First-principles data

1. silicon, gold-sodium pair (Au_{Si}–Naᵢ), charge +1, spin 1/2, about Cs symmetry, nucleus: Au with 4 Si at 2.42 to 2.49 Å and 1 Na at 2.68 Å, part of the defect, 2.42 Å from the atom with the most spin: PBEsol on HSE06 geometries (remark: the ground state is unsure) net spin within the atom's Voronoi cell 0.124 electrons
2. Hf₀.₅Zr₀.₅O₂ (T phase, P42/nmc symmetry), Hf₁₆Zr₁₆O₆₄ SQS supercell, one configuration, matched to the polar phase's (101) plane at +1% biaxial strain, own lowest-energy orientation: HSE06 on r2SCAN+rVV10 geometries (remark: not checked against measurements) highest occupied electronic level measured from that of the polar Pca2_1 film, with energies lined up at the anions -0.23 eV, conduction band minimum relative to that of the polar Pca21 film (aligned at the anions) 0.03 eV